Ag2SrI4 (space group C2/m) by r²SCAN -> m_e* 0.30 m₀
Na2TeBr4I2 (space group I4/m, #87) by PBEsol (remark: doubtful) -> m_e* 0.18 m₀